DFT results

DFT (r2SCAN) gives Ti₃Ni₄Ge₄ (Immm, No. 71) (+1% (001) biaxial strain) an atomic volume of 14 Å3/atom.